rhombohedral MoSr3O6 (R-3, #148), Mg interstitial (Mg_i) / r2SCAN, against HSE06's band edges / energy separation between the deepest defect level and the nearest band edge: 1.48 eV
Cu2ZnGeTe4 (I-4), interstitial N / r2SCAN, against HSE06's band edges / energy separation between the deepest defect level and the nearest band edge: 0.08 eV
BaAgP (P63/mmc), Pd on Ag's site / a hydrogen-like model (on r2SCAN+rVV10's band mass) (remark: a hydrogen-like estimate) / energy separation between the deepest defect level and the nearest band edge: 0.01 eV / depth of the impurity acceptor level above the top of the valence band: 0.01 eV
monoclinic Hf3Sr2O8 (C2/m, #12), Mg interstitial (Mg_i) / r2SCAN, against HSE06's band edges / energy separation between the deepest defect level and the nearest band edge: 0.81 eV
bixbyite In2O3, Te interstitial (Te_i) / r2SCAN, against HSE06's band edges / energy separation between the deepest defect level and the nearest band edge: 1.25 eV
monoclinic Zn3TeSe2 (Cc, #9), H interstitial (H_i) / r2SCAN+rVV10, against HSE06's band edges / energy separation between the deepest defect level and the nearest band edge: 1.02 eV / defect donor level below the conduction band edge: 1.02 eV / acceptor level above the VBM: 1.26 eV / ΔE_form(H_i, q = +1) at the VBM: 1.05 eV
monoclinic Bi2Si2O7 (C2/m, #12), Al interstitial (Al_i) / r2SCAN, against HSE06's band edges / energy separation between the deepest defect level and the nearest band edge: 1.30 eV
low-pressure Mg3BN3, Cu interstitial (Cu_i) / r2SCAN, against HSE06's band edges / energy separation between the deepest defect level and the nearest band edge: 0.37 eV
rhombohedral C60 polymer (C) (R-3m), Ga on C's site / r2SCAN+rVV10, against HSE06's band edges / energy separation between the deepest defect level and the nearest band edge: 0.11 eV
HfTiO4 (P-1), interstitial Mg / r2SCAN, against HSE06's band edges / energy separation between the deepest defect level and the nearest band edge: 1.08 eV
triclinic Te3SeO8 (P-1, #2), Sb at the Te position (Sb_Te) / r2SCAN+rVV10, against HSE06's band edges / energy separation between the deepest defect level and the nearest band edge: 1.81 eV / defect donor level below the conduction band edge: 2.16 eV / depth of the impurity acceptor level above the top of the valence band: 1.81 eV
Ba4In2Te2Se5 (P4/mbm), Ag on Ba's site / r2SCAN+rVV10, against HSE06's band edges / energy separation between the deepest defect level and the nearest band edge: 0.68 eV / defect donor level below the conduction band edge: 1.99 eV / EA − EV for Ag: 0.68 eV
monoclinic BiSbTe3 (P2/m, #10), S interstitial (S_i) / r2SCAN+rVV10, against HSE06's band edges / energy separation between the deepest defect level and the nearest band edge: 0.17 eV
rhombohedral AlCdAsSe (R3m, #160), Cu at the Cd position (Cu_Cd) / r2SCAN+rVV10, against HSE06's band edges / energy separation between the deepest defect level and the nearest band edge: 0.80 eV / EA − EV for Cu: 0.80 eV
monoclinic TaSnO3 (C2, #5), Co interstitial (Co_i) / r2SCAN, against HSE06's band edges / energy separation between the deepest defect level and the nearest band edge: 0.03 eV
orthorhombic Sc2BaTe4 (Pnma, #62), Mg at the Sc position (Mg_Sc) / a hydrogen-like model (on r2SCAN+rVV10's band mass) (remark: a hydrogen-like estimate) / energy separation between the deepest defect level and the nearest band edge: 0.02 eV / acceptor level above the VBM: 0.02 eV